Calculated properties

formula; system; method; remark; E_seg relative to a substitutional site in bulk Cu (negative if bound) [eV]
S impurity at the Σ9 (114)[1-10] symmetric tilt grain boundary in face-centered cubic Cu; solute swapped for a Cu atom 0.6 Å from the plane of the boundary, one per 1.08 nm² of boundary area; r2SCAN meta-GGA; this method missed its lab check; -0.51